## orthorhombic RbGe3As3 (Pnma)
G₀W₀@r2SCAN results
calculated E_g^G₀W₀: 1.36 eV

## hexagonal CaLa4Si3O13 (P6_3)
DD-RSH-CAM with spin-orbit coupling results
calculated energy band gap: 8.03 eV

## orthorhombic Mg2CdS3 (Cmc2_1)
r2SCAN results
total magnetic moment per atom: 0.00 μB per atom

## triclinic PdIn12V3O28 (P1)
r2SCAN results
D_calc: 6.61 g cm⁻³
ΔE vs. competing phases: 94 meV/atom
E_coh per atom: 4.70 eV atom⁻¹